Calculated properties

1. In2S2Se (R-3m): r²SCAN+D4 hole mass (harmonic mean over directions) 0.759 m_e